DFT results

Mg1 Mn1 S1 Se1 [P4/nmm, #129], transition: Néel by r2SCAN fit to orders, mean field => mean-field Néel temperature T_N from energy mapping 217 K
Mn1 Na1 Sb1 [P4/nmm, #129], transition: Néel by r2SCAN+rVV10 fit to orders => mean-field Néel temperature T_N from energy mapping 1095 K, paramagnetic Curie temperature θp by total-energy mapping of magnetic orders -1678 K, magnon bandwidth from energy mapping 127 meV, magnon velocity vm by energy-mapping analysis 27.0 km/s
Fe1 In1 Li2 O4 [Pm, #6], transition: Néel by r2SCAN fit to orders, mean field => mean-field Néel temperature T_N from energy mapping 688 K